Computed values

Q: What does DFT (r2SCAN) give for Al3GaP2Sb2 (Pm)?
A: The longitudinal speed of sound in a polycrystal is 5.597 km/s, the transverse speed of sound in a polycrystal is 3.205 km/s and the elastic Debye temperature is 364.7 K.

Task: estimate the r2SCAN+D3(BJ) result for N on the C site (N_C) in Nb2CSe2 (P-3m1) (N doping level: 25%).
Answer: lattice constant a 3.323 Å, lattice constant c 8.995 Å and change in volume per atom -0.060 %